Simulation summary

| compound | space group | system | theory | result |
|---|---|---|---|---|
| ordered Ge₀.₅Si₃.₅C | R3m | (11-20) plane strained biaxially by -0.5% | SevenNet-0 (machine-learned potential) | atomic volume 16.1 Å^3/atom |
| ScFeC₂ | Amm2 | (001) plane strained biaxially by +1.6% | MACE-MPA-0 (machine-learned potential) | strain energy per atom 5.149 meV/atom; average in-plane stress (σxx + σyy)/2 (tensile > 0) 4.770 GPa |